Formula, Space group, Case, Functional, Remark, Result
InAl5As6, "C2, monoclinic", "(100) slab, 12.2 Å thick film", HSE06, -, CBM depth below vacuum 4.1 eV
SnTiNb2S8, "Cm, monoclinic", "free-standing 2D crystal, 1 layer thick", r²SCAN, doubtful: it includes the strain energy of another functional's geometry, ΔH_f -1.1 eV per atom
Al6P5As, "C222, orthorhombic", "S_As, substituted fraction x = 1/6", r²SCAN, -, lattice constant a 5.505 Å; unit-cell parameter b 16.52 Å; c-axis lattice parameter 5.489 Å; average distance from the impurity site to the 4 nearest atoms 2.438 Å; lattice volume change on a per-atom basis -0.583 %
Sn3Si5Ge8, "R3m, rhombohedral", -, r²SCAN-L, -, N(E) within ~0.4 eV of E_F 0.052 states/eV per atom